First-principles data

With DFT (r2SCAN), we obtain for hexagonal PtTi4N3 (space group P63/mmc) a bulk modulus of 254 GPa.

Calculations on cubic ordered In0.25Al0.75As (space group P-43m) with hybrid DFT (HSE06) yield a volume of 24.2 Å³ per atom.

With DFT (r2SCAN), we obtain for triclinic Sr2MnOS3 (space group P-1) a volume of 22.1 Å³ per atom.

Calculations on tetragonal CoAl2 (space group P4/mmm) with DFT (r2SCAN) yield a formation energy of -0.36 eV per atom.

With r²SCAN+rVV10, we obtain for trigonal SnGe2Sb (space group P-3m1) a formation energy of 0.03 eV per atom.

Calculations on triclinic SiSeF8 (space group P1) with r²SCAN+rVV10 yield a formation energy of -2.61 eV per atom.

With DFT (r2SCAN), we obtain for tetragonal TiMoAl6(113) surface (space group P4/mmm) a surface energy of 1.80 J/m².

Calculations on orthorhombic FeMoF6 (space group Imma) with r²SCAN+U yield a volume of 19.1 Å³ per atom.